compound	case	theory	remark	EA (bulk band edge, mean of both faces) [eV]
substrate-free HfO2 film 6 cation layers thick, cut parallel to the (100) plane of the antipolar Pbca crystal	Miller indices based on a 10.0 × 5.2 × 5.0 Å unit cell, each surface carrying 1 extra O in peroxide form per 26 Å² cell	HSE06 on r²SCAN+rVV10 geometries	not checked against measurements; the k-mesh can miss a band edge	2.63